Calculated properties

cubic CdTe, Vac_Cd-In_Cd associate, charge -1, atom: Te with 1 In at 2.77 Å and 2 Cd at 2.83 Å, 2.6 Å from the defect by r²SCAN ΔSCF (remark: such values missed their lab check, which had only other elements) -> ΔBE(Te 3d) vs. defect-free bulk -0.31 eV, initial-state term of ΔEB(Te 3d) (defective minus perfect crystal) -0.29 eV, screening contribution to the Te 3d binding-energy shift with respect to the pristine crystal -0.02 eV